DFT results

Compound	Symmetry	System	Method	Result
Te-I	-	Pd_{i} center	HSE06	nearest-neighbour Pd–Te distance, charge state +2 2.54 Å; nearest-neighbour Pd–Te distance, charge state 0 2.66 Å
tellurantimony (Sb2Te3)	-	Pd_{Sb} center	HSE06	nearest-neighbour Pd–Te distance, charge state -1 2.67 Å; magnitude of the Pd displacement from its lattice site for defect charge -1 0.21 Å; nearest-neighbour Pd–Te distance, charge state -3 2.63 Å; magnitude of the Pd displacement from its lattice site for defect charge -3 1.66 Å
rhombohedral Bi2Te3	R-3m	Pd on Bi's site	DD-RSH-CAM	nearest-neighbour Pd–Te distance, charge state -2 2.79 Å; magnitude of the Pd displacement from its lattice site for defect charge -2 0.17 Å; nearest-neighbour Pd–Te distance, charge state -3 2.65 Å; magnitude of the Pd displacement from its lattice site for defect charge -3 1.65 Å